- CoNi3GeSi3 (space group R3, #146): PBEsol+DMFT maximum long-time d-shell magnetic moment in the paramagnetic phase 0.076 Bohr magnetons, largest instantaneous d-shell magnetic moment 1.328 Bohr magnetons, quasiparticle mass enhancement 1.159
- MnNi7 (space group P-6m2, #187): MACE-MPA-0 (machine-learned potential) V/N 11 A^3/atom
- ErLi2Au3 (space group P4/mmm, #123): DFT (LDA) (remark: not the ground state) spin polarization near E_F -89.75 %, maximum site-projected spin moment 2.389 Bohr magnetons
- Zr6C (space group P-31m, #162): DFT-r2SCAN incompressibility 104 GPa
- Ba2MgSeO6 (space group Fm-3m, #225), (001) biaxial strain, ε_∥ = +2.4%, ε_⊥ = 0: DFT-r2SCAN mean nearest-neighbour distance 2.079 Å, shortest Mg–neighbor distance in the first coordination shell 2.134 Å, largest Mg–ligand distance in the first coordination shell 2.228 Å
- ordered In0.4Al0.6P0.2As0.8 (space group Imm2, #44): vdW-DF-cx harmonic average of the effective mass of holes over crystal directions 0.184 m0
- Ne (space group P63/mmc), at 8 GPa: rVV10 V/N 12 A^3/atom
- Ca2TiGeO6 (space group I4/m, #87): GW (G₀W₀@PBEsol) calculated lowest direct band-gap energy E_dir 5.110 eV, median optical transition energy 10.09 eV
- Lu3O4I (space group P4/mmm, #123), cell parameters taken from Lu3O4At: DFT-PBEsol Hill shear modulus 23.06 GPa, polycrystalline Young's modulus (Hill) 62.06 GPa, single-crystal elastic constant C11 189.5 GPa, single-crystal elastic constant C12 67.88 GPa, single-crystal elastic constant C13 18.44 GPa
- C10H4Br2N4S4 (space group P2_1/c, #14), 3 GPa: r²SCAN+D3(BJ) largest S–ligand distance in the first coordination shell 1.724 Å, volume strain ε_V -13.66 %
- Al4GaNP4 (space group Imm2), +1% uniaxial strain along [001]: DFT-PBEsol m_e* 0.19 m0
- In2GaPAs2 (space group I-4m2, #119): DFT-r2SCAN V/N 26 A^3/atom
- Al5NP2As2 (space group R3m, #160): GFN1-xTB (tight binding) V/N 20 A^3/atom
- Ir6LiAl5 (space group Cmmm, #65): AM05 calculated band gap E_g 0.0 eV
- C4H5BrClN3 (space group P-1, #2), 1.5 GPa: rVV10 calculated lowest direct band-gap energy E_dir 2.136 eV
- ordered In0.25Al0.75N (space group R3m, #160): DFT-r2SCAN cell length a 3.190 Å, lattice constant c 31.68 Å, density 4.492 g/cc, mean nearest-neighbour distance 1.907 Å
- TaPt6Sb (space group P4/mmm): MACE-MPA-0 (machine-learned potential) single-crystal elastic constant C44 12.63 GPa, Poisson's ratio ν_H in the Hill approximation 0.437, longitudinal sound speed in the polycrystalline material 3.626 km s⁻¹, polycrystalline transverse sound velocity 1.210 km s⁻¹, Debye temperature from elastic constants 160.2 K
- CoAuSn (space group I4/mmm, #139): MACE-MPA-0 (machine-learned potential) V/N 18 A^3/atom
- TiZrVTe6 (space group Cm, #8): r²SCAN+rVV10 ΔH_f -0.8 eV per atom
- Sr2CoO3H (space group Immm, #71): SevenNet-l3i5 (machine-learned potential) Hill shear modulus 51.92 GPa, polycrystalline Young's modulus (Hill) 131.3 GPa, Poisson's ratio ν_H in the Hill approximation 0.265, longitudinal sound speed in the polycrystalline material 5.561 km s⁻¹, polycrystalline transverse sound velocity 3.146 km s⁻¹, Debye temperature from elastic constants 445.2 K
- CdZn3S3Se (space group Amm2): Stillinger-Weber (force field) incompressibility 80 GPa
- ordered Hg0.5Mg0.5S0.25Se0.75 (space group P3m1, #156): GW (G₀W₀@HSE06) calculated band gap E_g 1.5 eV
- Pt6CuSb (space group P4/mmm, #123), P4/mmm configuration, 33% heteroatomic pairs: HSEsol (remark: doubtful: it includes the strain energy of another functional's geometry) relative energy vs. Fm-3m ordering 8.480 meV per atom
- Ba2HfSTe2Se (space group Immm): DFT-HSE06 largest S–ligand distance in the first coordination shell 2.482 Å